DFT results

hydroxylated monoclinic HfO2(-111), with 2.3 terminal OH and 2.3 bridging OH per nm², reaction OH* + tBuOH → OtBu* + H2O (surface group's replacement), 1.31 nm² cell by r2SCAN+rVV10 → ZPVE correction to ΔE‡ referenced to the adsorbed reactants -0.12 eV, ZPE(TS) − ZPE(separated reactants) -0.09 eV, ΔZPE_ads (pre-reaction state) 0.03 eV, ΔZPVE from isolated reactants to isolated products -0.11 eV
short-circuited SrVO3(001)/wurtzite GaN(0001)/SrVO3(001) capacitor with VO2-terminated electrodes, 8 cation planes thick, cubic perovskite SrVO3 strained to fit the film, abrupt single-domain model, at the interface that the polarization points away from by r2SCAN+rVV10 (remark: not checked against measurements; an electrode reconstructed) → number of contacts per unit area between film N and electrode V atoms 6.8 per nm², shortest contact distance between film N and electrode V atoms 1.87 Å, mean interfacial bond length between film N and electrode V 1.88 Å, number of contacts per unit area between film Ga and electrode V atoms 18.3 per nm², shortest contact distance between film Ga and electrode V atoms 2.97 Å, mean interfacial bond length between film Ga and electrode V 3.17 Å